Computed values

Compound; Symmetry; Method; Remark; Result
hexagonal K3As (potassium arsenide); P63/mmc; HSE06 with spin–orbit coupling; -; "intrinsic carrier conc. (T = 600 K) 1.4e+17 cm⁻³; intrinsic carrier conc. (T = 900 K) 2.3e+18 cm⁻³"
rhombohedral Bi2 Mg1 Te4; R-3m; r2SCAN with spin–orbit coupling; The undoped crystal's own electrons and holes change the coefficient by 10 μV/K or more up to 10¹⁸ per cm³ at 300 K, up to 10¹⁹ at 600 K and up to 10²⁰ at 900 K, and the second set's often at heavier doping and lower temperature too. Those values, of which some even have their sign reversed, hang on the gap, and on giving electrons and holes the same relaxation time. r2SCAN usually makes a gap too narrow. HSE06 gives these bands a gap of 0.16 eV; "intrinsic carrier conc. (T = 300 K) 2.7e+17 cm⁻³; intrinsic carrier conc. (T = 600 K) 3.5e+18 cm⁻³; intrinsic carrier conc. (T = 900 K) 1.4e+19 cm⁻³"
tetragonal Bi2 Cd1 Sr1; I4/mmm; HSE06 with spin–orbit coupling; -; "intrinsic carrier conc. (T = 300 K) 1e+20 cm⁻³; intrinsic carrier conc. (T = 600 K) 2e+20 cm⁻³; intrinsic carrier conc. (T = 900 K) 3e+20 cm⁻³"
tetragonal Ag4SiO4 (silver orthosilicate); P42/n; r2SCAN with spin–orbit coupling; The undoped crystal's own electrons and holes change the coefficient by 10 μV/K or more up to 10¹⁸ per cm³ at 900 K, and the second set's often at heavier doping and lower temperature too. Those values hang on the gap, and on giving electrons and holes the same relaxation time. r2SCAN usually makes a gap too narrow. HSE06 gives these bands a gap of 1.84 eV; "intrinsic carrier conc. (T = 600 K) 1e+16 cm⁻³; intrinsic carrier conc. (T = 900 K) 4.8e+17 cm⁻³"
tetragonal Co1 P1 Pd1; P4/nmm; HSE06 with spin–orbit coupling; -; "intrinsic carrier conc. (T = 300 K) 7e+20 cm⁻³; intrinsic carrier conc. (T = 600 K) 7.7e+20 cm⁻³; intrinsic carrier conc. (T = 900 K) 8.8e+20 cm⁻³"
orthorhombic Pt3 Rb2 S4; Fmmm; r2SCAN with spin–orbit coupling; -; intrinsic carrier conc. (T = 900 K) 2.6e+16 cm⁻³
orthorhombic In1 Sc1 Se3; Cmc21; r2SCAN with spin–orbit coupling; The undoped crystal's own electrons and holes change the coefficient by 10 μV/K or more up to 10¹⁹ per cm³ at 900 K, and the second set's often at heavier doping and lower temperature too. Those values hang on the gap, and on giving electrons and holes the same relaxation time. r2SCAN usually makes a gap too narrow. HSE06 gives these bands a gap of 1.29 eV; "intrinsic carrier conc. (T = 600 K) 2.4e+16 cm⁻³; intrinsic carrier conc. (T = 900 K) 7.1e+17 cm⁻³"
black phosphorus; Cmce; r2SCAN with spin–orbit coupling; The undoped crystal's own electrons and holes change the coefficient by 10 μV/K or more up to 10¹⁹ per cm³ at 300 K, up to 10¹⁹ at 600 K and up to 10²⁰ at 900 K, and the second set's often at heavier doping and lower temperature too. Those values, of which some even have their sign reversed, hang on the gap, and on giving electrons and holes the same relaxation time. r2SCAN can close a real gap. HSE06 gives these bands a gap of 0.41 eV; "intrinsic carrier conc. (T = 300 K) 1.8e+18 cm⁻³; intrinsic carrier conc. (T = 600 K) 7.9e+18 cm⁻³; intrinsic carrier conc. (T = 900 K) 2.1e+19 cm⁻³"
rhombohedral Cu1 Sc1 Te2; R3m; r2SCAN with spin–orbit coupling; The undoped crystal's own electrons and holes change the coefficient by 10 μV/K or more up to 10¹⁹ per cm³ at 300 K, up to 10²⁰ at 600 K and up to 10²⁰ at 900 K, and the second set's often at heavier doping and lower temperature too. Those values, of which some even have their sign reversed, hang on the overlap, and on giving electrons and holes the same relaxation time. r2SCAN can close a real gap. HSE06 gives these bands a gap of 0.40 eV; "intrinsic carrier conc. (T = 300 K) 1.7e+19 cm⁻³; intrinsic carrier conc. (T = 600 K) 5e+19 cm⁻³; intrinsic carrier conc. (T = 900 K) 9.9e+19 cm⁻³"
CsCl-type RuSi; Pm-3m; HSE06 with spin–orbit coupling; -; "intrinsic carrier conc. (T = 300 K) 1.7e+21 cm⁻³; intrinsic carrier conc. (T = 600 K) 1.8e+21 cm⁻³; intrinsic carrier conc. (T = 900 K) 1.8e+21 cm⁻³"
orthorhombic CdC10N2H8I2; Cmmm; r2SCAN with spin–orbit coupling; -; intrinsic carrier conc. (T = 900 K) 6.5e+15 cm⁻³
triclinic Br10 Ni1 Y6; P-1; HSE06 with spin–orbit coupling; -; "intrinsic carrier conc. (T = 600 K) 4.4e+16 cm⁻³; intrinsic carrier conc. (T = 900 K) 1.6e+18 cm⁻³"
Ba2Zn2P2O; C2/m; HSE06 with spin–orbit coupling; -; intrinsic carrier conc. (T = 900 K) 3e+15 cm⁻³
monoclinic Ag1 As2; P21/c; r2SCAN with spin–orbit coupling; The undoped crystal's own electrons and holes change the coefficient by 10 μV/K or more up to 10¹⁸ per cm³ at 600 K and up to 10¹⁹ at 900 K, and the second set's often at heavier doping and lower temperature too. Those values, of which some even have their sign reversed, hang on the gap, and on giving electrons and holes the same relaxation time. r2SCAN usually makes a gap too narrow. HSE06 gives these bands a gap of 0.95 eV; "intrinsic carrier conc. (T = 300 K) 2.2e+14 cm⁻³; intrinsic carrier conc. (T = 600 K) 2.3e+17 cm⁻³; intrinsic carrier conc. (T = 900 K) 3.7e+18 cm⁻³"
orthorhombic Cd1 Hg2 S1 Se2; Cmc21; HSE06 with spin–orbit coupling; -; "intrinsic carrier conc. (T = 300 K) 6.8e+13 cm⁻³; intrinsic carrier conc. (T = 600 K) 4.6e+16 cm⁻³; intrinsic carrier conc. (T = 900 K) 5.6e+17 cm⁻³"
hexagonal P3 Pr1 Zn3; P63/mmc; r2SCAN with spin–orbit coupling; The undoped crystal's own electrons and holes change the coefficient by 10 μV/K or more up to 10¹⁹ per cm³ at 300 K, up to 10²⁰ at 600 K and up to 10²⁰ at 900 K, and the second set's often at heavier doping and lower temperature too. Those values, of which some even have their sign reversed, hang on the gap, and on giving electrons and holes the same relaxation time. r2SCAN usually makes a gap too narrow. In the DFT code and without spin-orbit coupling, HSE06 gives these bands a gap of 0.46 eV; "intrinsic carrier conc. (T = 300 K) 1.4e+18 cm⁻³; intrinsic carrier conc. (T = 600 K) 1.6e+19 cm⁻³; intrinsic carrier conc. (T = 900 K) 4.7e+19 cm⁻³"
cubic Ag1 Ba4 O12 Sb3; Im-3m; r2SCAN with spin–orbit coupling; The undoped crystal's own electrons and holes change the coefficient by 10 μV/K or more up to 10¹⁹ per cm³ at 600 K and up to 10²⁰ at 900 K, and the second set's often at heavier doping and lower temperature too. Those values, of which some even have their sign reversed, hang on the gap, and on giving electrons and holes the same relaxation time. r2SCAN usually makes a gap too narrow. HSE06 gives these bands a gap of 1.23 eV; "intrinsic carrier conc. (T = 300 K) 8e+15 cm⁻³; intrinsic carrier conc. (T = 600 K) 1.2e+18 cm⁻³; intrinsic carrier conc. (T = 900 K) 8.3e+18 cm⁻³"
orthorhombic As1 Ru1 Sb1; Pmn21; HSE06 with spin–orbit coupling; -; "intrinsic carrier conc. (T = 600 K) 7.5e+16 cm⁻³; intrinsic carrier conc. (T = 900 K) 1.9e+18 cm⁻³"
Ag2ZnSiTe4; I-42m; HSE06 with spin–orbit coupling; -; "intrinsic carrier conc. (T = 600 K) 7.3e+15 cm⁻³; intrinsic carrier conc. (T = 900 K) 2.4e+17 cm⁻³"
hexagonal Li2 Sb1; P-62c; HSE06 with spin–orbit coupling; -; "intrinsic carrier conc. (T = 300 K) 8.1e+20 cm⁻³; intrinsic carrier conc. (T = 600 K) 8.2e+20 cm⁻³; intrinsic carrier conc. (T = 900 K) 8.3e+20 cm⁻³"
Hg2CdTe3; Cc; HSE06 with spin–orbit coupling; -; "intrinsic carrier conc. (T = 300 K) 3e+16 cm⁻³; intrinsic carrier conc. (T = 600 K) 5.4e+17 cm⁻³; intrinsic carrier conc. (T = 900 K) 2e+18 cm⁻³"
triclinic Ba1 P10 Si7; P1; r2SCAN with spin–orbit coupling; The undoped crystal's own electrons and holes change the coefficient by 10 μV/K or more up to 10¹⁸ per cm³ at 900 K, and the second set's often at heavier doping and lower temperature too. Those values hang on the gap, and on giving electrons and holes the same relaxation time. r2SCAN usually makes a gap too narrow. HSE06 gives these bands a gap of 1.38 eV; "intrinsic carrier conc. (T = 600 K) 6.2e+15 cm⁻³; intrinsic carrier conc. (T = 900 K) 3.5e+17 cm⁻³"
hexagonal Cu1 Sc1 Si1; P-62m; HSE06 with spin–orbit coupling; -; "intrinsic carrier conc. (T = 300 K) 7.5e+20 cm⁻³; intrinsic carrier conc. (T = 600 K) 7.8e+20 cm⁻³; intrinsic carrier conc. (T = 900 K) 8.4e+20 cm⁻³"
tetragonal Sn1 Te1 Zr1; P4/nmm; r2SCAN with spin–orbit coupling; The undoped crystal's own electrons and holes change the coefficient by 10 μV/K or more up to 10²⁰ per cm³ at 300 K, up to 10²¹ at 600 K and up to 10²¹ at 900 K, and the second set's often at heavier doping and lower temperature too. Those values hang on the overlap, and on giving electrons and holes the same relaxation time. r2SCAN can close a real gap. HSE06 gives these bands no gap; "intrinsic carrier conc. (T = 300 K) 2.1e+20 cm⁻³; intrinsic carrier conc. (T = 600 K) 3.5e+20 cm⁻³; intrinsic carrier conc. (T = 900 K) 5.2e+20 cm⁻³"
cubic Ca6 F1 N1 Sn2; Fm-3m; r2SCAN with spin–orbit coupling; The undoped crystal's own electrons and holes change the coefficient by 10 μV/K or more up to 10¹⁸ per cm³ at 600 K and up to 10¹⁹ at 900 K, and the second set's often at heavier doping and lower temperature too. Those values hang on the gap, and on giving electrons and holes the same relaxation time. r2SCAN usually makes a gap too narrow. HSE06 gives these bands a gap of 0.51 eV; "intrinsic carrier conc. (T = 300 K) 2.1e+16 cm⁻³; intrinsic carrier conc. (T = 600 K) 1e+18 cm⁻³; intrinsic carrier conc. (T = 900 K) 5.4e+18 cm⁻³"
monoclinic Bi1 Sb1 Te3; P2/m; r2SCAN with spin–orbit coupling; The undoped crystal's own electrons and holes change the coefficient by 10 μV/K or more up to 10¹⁹ per cm³ at 300 K, up to 10²⁰ at 600 K and up to 10²⁰ at 900 K, and the second set's often at heavier doping and lower temperature too. Those values hang on the gap, and on giving electrons and holes the same relaxation time. r2SCAN usually makes a gap too narrow. HSE06 gives these bands a gap of 0.12 eV; "intrinsic carrier conc. (T = 300 K) 1.5e+18 cm⁻³; intrinsic carrier conc. (T = 600 K) 1.4e+19 cm⁻³; intrinsic carrier conc. (T = 900 K) 4e+19 cm⁻³"
tetragonal Ge1 O6 Ti2; P42/mnm; r2SCAN with spin–orbit coupling; -; intrinsic carrier conc. (T = 900 K) 3.8e+15 cm⁻³
NbO2; P21/c; r2SCAN with spin–orbit coupling; The undoped crystal's own electrons and holes change the coefficient by 10 μV/K or more up to 10¹⁹ per cm³ at 600 K and up to 10²⁰ at 900 K, and the second set's often at heavier doping and lower temperature too. Those values, of which some even have their sign reversed, hang on the gap, and on giving electrons and holes the same relaxation time. r2SCAN usually makes a gap too narrow. HSE06 gives these bands a gap of 1.16 eV; "intrinsic carrier conc. (T = 300 K) 2.6e+16 cm⁻³; intrinsic carrier conc. (T = 600 K) 4.5e+18 cm⁻³; intrinsic carrier conc. (T = 900 K) 3.7e+19 cm⁻³"
γ′-GaSe; R-3m; r2SCAN with spin–orbit coupling; -; intrinsic carrier conc. (T = 900 K) 1.1e+16 cm⁻³
orthorhombic Cu1 S3 Tl1 Zr1; Cmcm; HSE06 with spin–orbit coupling; -; intrinsic carrier conc. (T = 900 K) 1.6e+16 cm⁻³
Zr2TiPd4Sb4; I-42m; HSE06 with spin–orbit coupling; -; "intrinsic carrier conc. (T = 600 K) 4.6e+16 cm⁻³; intrinsic carrier conc. (T = 900 K) 1.4e+18 cm⁻³"
rhombohedral Ag1 Bi2 O6 Rh1; R3; r2SCAN with spin–orbit coupling; The undoped crystal's own electrons and holes change the coefficient by 10 μV/K or more up to 10¹⁹ per cm³ at 300 K, up to 10²⁰ at 600 K and up to 10²¹ at 900 K, and the second set's often at heavier doping and lower temperature too. Those values, of which some even have their sign reversed, hang on the gap, and on giving electrons and holes the same relaxation time. r2SCAN usually makes a gap too narrow. HSE06 gives these bands a gap of 0.86 eV; "intrinsic carrier conc. (T = 300 K) 1.2e+18 cm⁻³; intrinsic carrier conc. (T = 600 K) 3.9e+19 cm⁻³; intrinsic carrier conc. (T = 900 K) 1.6e+20 cm⁻³"